First-principles data

Pt4Cu3Sn intermetallic [I4/mmm, #139], N_i^{0} center, 32-atom cell by DFT (r2SCAN) → maximum atomic displacement in the host lattice 0.355 Å
manganese(II,III) oxide [I41/a, #88], V_Mn^{0} center (site 2 of 2), 28-atom cell by DFT (r2SCAN) → maximum atomic displacement in the host lattice 0.514 Å
TiNb [I4/mmm], neutral Nb-on-Ti antisite (next to 6 Nb and 8 Ti), 32-atom cell by DFT (r2SCAN) → maximum atomic displacement in the host lattice 0.084 Å
Cs2LiPO4 [Cmc21, #36], H_i^{0} center, 32-atom cell by DFT (r2SCAN) (remark: doubtful: the cell's symmetry or starting geometry may have kept it from a lower structure) → maximum atomic displacement in the host lattice 0.766 Å
tetragonal GeP [I4mm], neutral H interstitial, 32-atom cell by DFT (r2SCAN) → maximum atomic displacement in the host lattice 0.731 Å
Sr3PdGa3 intermetallic [P-1, #2], V_Ga^{0} center (next to 2 Ga), 28-atom cell by DFT (r2SCAN) → maximum atomic displacement in the host lattice 0.266 Å
cobalt(II) fluorosulfate [P-3, #147], S_i^{0} center, 33-atom cell by r2SCAN+rVV10 → maximum atomic displacement in the host lattice 1.755 Å
CaRuO4 (calcium ruthenium oxide) [I41/amd, #141], Ca_i^{0} center, 48-atom cell by hybrid DFT (HSE06) → maximum atomic displacement in the host lattice 0.385 Å
BaMg2Sb2 [C2/c], neutral Sb interstitial, 40-atom cell by DFT (r2SCAN) → maximum atomic displacement in the host lattice 1.154 Å
La3Si2N3O4 [I-4m2, #119], Cu_i^{0} center, 60-atom cell by DFT (r2SCAN) → maximum atomic displacement in the host lattice 0.210 Å
Pt2Ge [I4/mmm], neutral O interstitial, 24-atom cell by DFT (r2SCAN) → maximum atomic displacement in the host lattice 0.576 Å
K6O2ClBr [Cmmm, #65], He_i^{0} center, 30-atom cell by DFT (r2SCAN) → maximum atomic displacement in the host lattice 0.503 Å
CsGdZnTe3 [Cmcm], neutral Xe interstitial, 36-atom cell by DFT (PBEsol) → maximum atomic displacement in the host lattice 1.552 Å
Ba2SrCaSe4 [P2/m], neutral Ba interstitial, 32-atom cell by DFT (r2SCAN) → maximum atomic displacement in the host lattice 2.645 Å
TiSn4S10 (titanium tin sulfide) [P-3m1, #164], Ti_i^{0} center, 45-atom cell by rVV10 → maximum atomic displacement in the host lattice 0.364 Å
CaTaPd6 [P4/mmm], neutral H interstitial, 32-atom cell by DFT (r2SCAN) → maximum atomic displacement in the host lattice 0.072 Å